DFT results

Calculations on HfSn3Ge2Si2O16 (P1) with PBE (remark: doubtful: it includes the strain energy of another functional's geometry) yield a ΔE_mix vs. C2 Sn₂GeSiO₈ and C2 Hf₂GeSiO₈ of 8.195 meV atom⁻¹.